DFT results

crystal; system; functional; remark; result
gas-phase reaction ZrCl3(NHMe) → ZrHCl3 + HN=CH2; -; r²SCAN-D4//PBE0-D3(BJ); "not checked against measurements; the saddle lies below the separated products"; ΔH‡ (298 K), one step 186.0 kJ mol⁻¹
gas-phase reaction Y(OMe)3 → YH(OMe)2 + HCHO; -; ωB97M-V//PBE0-D3(BJ); "not checked against measurements; the saddle lies below the separated products"; "ΔH‡ (298 K), one step 178.6 kJ mol⁻¹; Gibbs free energy of activation at 298 K and 1 bar (one step) 185 kJ mol⁻¹; Gibbs free energy of activation at 500 K and 1 bar (one step) 189 kJ mol⁻¹; Gibbs free energy of activation at 700 K and 1 bar (one step) 192 kJ mol⁻¹"
the gas-phase reaction Ti(OMe)4 + NH3 → Ti(NH2)(OMe)3 + MeOH; -; ωB97M-V//PBE0-D3(BJ) in PySCF; "not checked against measurements; the saddle lies below the separated products; the barrier from the reactants' complex may be much higher"; enthalpy of activation, ΔH‡, at T = 298 K for a single step, with separated reactants as the zero of enthalpy 48.8 kJ mol⁻¹
gas-phase oxidative addition CoCp(CO) + NH3 → CoH(NH2)Cp(CO); -; PW6B95-D3(BJ)//ωB97X-D3(BJ); the same calculation in ωB97M-V missed its lab check on activation energies; 298 K activation enthalpy for the triplet channel measured from the separated-reactant asymptote 136.1 kJ mol⁻¹
gas-phase reaction TiCpEt3 → TiCpHEt2 + C2H4; -; PBE0-D3(BJ); not checked against measurements; "ΔH‡ (298 K), one step 140.5 kJ mol⁻¹; activation entropy ΔS‡ at T = 298 K and p = 1 bar for a single step -14 J/(mol K)"
gas-phase reaction ZnCl(NHEt) → ZnHCl + HN=CHMe; -; ωB97M-V//PBE0-D3(BJ); not checked against measurements; "ΔH‡ (298 K), one step 171.5 kJ mol⁻¹; Gibbs free energy of activation at 298 K and 1 bar (one step) 175 kJ mol⁻¹; Gibbs free energy of activation at 500 K and 1 bar (one step) 177 kJ mol⁻¹; Gibbs free energy of activation at 700 K and 1 bar (one step) 178 kJ mol⁻¹"
gas-phase reaction Pb(OEt)2 → Pb(OH)(OEt) + C2H4; -; r²SCAN-D4//PBE0-D3(BJ); not checked against measurements; ΔH‡ (298 K), one step 235.0 kJ mol⁻¹
gas-phase reaction Al(N(CH3)2)2(EtCp) → Al(cyclo[C(CH2CH2)CHCHCHCH])(N(CH3)2) + HN(CH3)2; -; r²SCAN+rVV10//PBE0-D3(BJ); "the same calculation in ωB97M-V missed its lab check on main-group barriers; a bond opens before this saddle, over an unknown barrier"; enthalpy of activation at 298 K for a single step 143.5 kJ mol⁻¹
gas-phase reaction Al(N(CH3)2)2(EtCp) → Al(cyclo[C(CHCH3)CHCHCHCH])(N(CH3)2) + HN(CH3)2; -; ωB97M-V//PBE0-D3(BJ); "this method missed its lab check on main-group barriers; the saddle lies below the separated products"; enthalpy of activation at 298 K for a single step 152.4 kJ mol⁻¹
gas-phase reaction Si(CH3)3(NHSi(CH3)3) + cyclo[OSiH2OSiH2OSiH2OSiH2] → Si(CH3)3(NHSiH2OSiH2OSiH2OSiH2OSi(CH3)3); "second reactant: a molecular model of a siloxane ring of four Si; surface modeled: silica"; ωB97M-V//ωB97X-D3(BJ); not checked against measurements; activation enthalpy at 298 K relative to the separated reactants on the singlet surface 110.3 kJ mol⁻¹
gas-phase reaction SiHCl3 + N2H4 → SiHCl2NHNH2 + HCl; -; r²SCAN-D4//ωB97X-D3(BJ); the same calculation in ωB97M-V missed its lab check on activation energies; activation enthalpy at 298 K relative to the separated reactants on the singlet surface 25.0 kJ mol⁻¹
gas-phase reaction Al(C2H5)2(CH3) → AlH(C2H5)(CH3) + C2H4; -; CCSD(T)//PBE0-D3(BJ); the same calculation in ωB97M-V missed its lab check on main-group barriers; enthalpy of activation at 298 K for a single step 128.9 kJ mol⁻¹
gas-phase reaction Al(N(CH3)2)2(iPr-amd) → Al(CH3CH(CH2)NC(CH3)NCH(CH3)CH3)(N(CH3)2) + HN(CH3)2; iPr-amd: N,N'-diisopropylacetamidinate; ωB97M-V//PBE0-D3(BJ); this method missed its lab check on main-group barriers; enthalpy of activation at 298 K for a single step 213.9 kJ mol⁻¹
gas-phase reaction Rh(iPr-amd)(cod) + NH3 → Rh(NH2)(cod) + HiPr-amd; cod: 1,5-cyclooctadiene, iPr-amd: N,N'-diisopropylacetamidinato; PBE0-D3(BJ); "not checked against measurements; the saddle lies below the separated products; the barrier from the reactants' complex may be much higher"; "enthalpy of activation, ΔH‡, at T = 298 K for a single step, with separated reactants as the zero of enthalpy 0.6 kJ mol⁻¹; activation entropy at 298 K and 1 bar for a single step, relative to separated reactants -168 J/(mol K)"
gas-phase reaction RhCp(chd) + NH3 → Rh(NH2)(chd) + CpH; chd: 1,3-cyclohexadiene; CCSD(T)//ωB97M-V; "not checked against measurements; the saddle lies below the separated products; the barrier from the reactants' complex may be much higher"; enthalpy of activation, ΔH‡, at T = 298 K for a single step, with separated reactants as the zero of enthalpy 169.2 kJ mol⁻¹
the gas-phase reaction GeH3(OEt) → GeH2 + EtOH; -; r²SCAN-D4//PBE0-D3(BJ); not checked against measurements; ΔH‡ (298 K), one step 214.1 kJ mol⁻¹
the gas-phase reaction TiBr4 + HF → TiFBr3 + HBr; -; ωB97M-V//PBE0-D3(BJ); "not checked against measurements; the barrier from the reactants' complex may be much higher"; "enthalpy of activation, ΔH‡, at T = 298 K for a single step, with separated reactants as the zero of enthalpy 34.8 kJ mol⁻¹; Gibbs free energy of activation at 298 K and 1 bar (one step, relative to separated reactants) 72 kJ mol⁻¹; Gibbs free energy of activation at 500 K and 1 bar (one step, relative to separated reactants) 98 kJ mol⁻¹; Gibbs free energy of activation at 700 K and 1 bar (one step, relative to separated reactants) 124 kJ mol⁻¹"
ligand-exchange reaction CpNi(allyl) + Si2H6 → CpNiH + CH2CHCH2SiH2SiH3 in the gas phase; -; ωB97M-V//ωB97X-D3(BJ); "not checked against measurements; the saddle lies below the separated products; part of the path wasn't followed, so the barrier may be higher"; activation enthalpy at 298 K relative to the separated reactants on the singlet surface 89.9 kJ mol⁻¹
gas-phase reaction Si(nPr)(OMe)3 + NH3 → Si(NH2)(OMe)3 + C3H8; -; ωB97M-V//PBE0-D3(BJ); "not checked against measurements; the barrier from the reactants' complex may be much higher"; "enthalpy of activation, ΔH‡, at T = 298 K for a single step, with separated reactants as the zero of enthalpy 205.6 kJ mol⁻¹; Gibbs free energy of activation at 298 K and 1 bar (one step, relative to separated reactants) 262 kJ mol⁻¹; Gibbs free energy of activation at 500 K and 1 bar (one step, relative to separated reactants) 298 kJ mol⁻¹; Gibbs free energy of activation at 700 K and 1 bar (one step, relative to separated reactants) 331 kJ mol⁻¹"
gas-phase reaction AlH(CH3)F → Al(CH3) + HF; -; r²SCAN+rVV10//PBE0-D3(BJ); "the same calculation in ωB97M-V missed its lab check on main-group barriers; the saddle lies below the separated products"; enthalpy of activation at 298 K for a single step 317.1 kJ mol⁻¹
gas-phase reaction InMe2(NiPr2) → InMe2(NHiPr) + propene; -; r²SCAN-D4//PBE0-D3(BJ); not checked against measurements; ΔH‡ (298 K), one step 254.5 kJ mol⁻¹
the gas-phase reaction WO2Cl2 + NH3 → WO2Cl(NH2) + HCl; -; ωB97M-V//PBE0-D3(BJ); "not checked against measurements; the barrier from the reactants' complex may be much higher"; "enthalpy of activation, ΔH‡, at T = 298 K for a single step, with separated reactants as the zero of enthalpy 61.3 kJ mol⁻¹; Gibbs free energy of activation at 298 K and 1 bar (one step, relative to separated reactants) 103 kJ mol⁻¹; Gibbs free energy of activation at 500 K and 1 bar (one step, relative to separated reactants) 133 kJ mol⁻¹; Gibbs free energy of activation at 700 K and 1 bar (one step, relative to separated reactants) 162 kJ mol⁻¹"
the gas-phase reaction Ge(dmap)2 + H2O → Ge(OH)(dmap) + Hdmap; dmap: 1-dimethylamino-2-propoxo; PBE0-D3(BJ); "not checked against measurements; the barrier from the reactants' complex may be much higher"; "enthalpy of activation, ΔH‡, at T = 298 K for a single step, with separated reactants as the zero of enthalpy 46.1 kJ mol⁻¹; activation entropy at 298 K and 1 bar for a single step, relative to separated reactants -149 J/(mol K)"
NH3 oxidative addition at the (acac)Rh fragment to form (acac)RhH(NH2) in the gas phase; acac: acetylacetonate; r²SCAN-D4//ωB97X-D3(BJ); "the same calculation in ωB97M-V missed its lab check on activation energies; a ground state's spin is unsure"; activation enthalpy at 298 K relative to the separated reactants on the singlet surface -53.7 kJ mol⁻¹